## dimerized Si(100)-(2×1) with one terminal Si-H bond per dimer atom, etch step F2(g) → F (on a further Si and a further Si) + F (on a further Si), with the surface's Si-Si and Si-Si parted (the first reaction of F2 near the Si-O back bond of (*O)2(*SiH)SiH; O inserted in two of its back bonds), 1.18 nm² surface cell
r²SCAN+rVV10 results
remark: this method missed its lab check on barriers; another bond may react more easily; no saddle was found
energy barrier measured from the path's initial state: 0.00 eV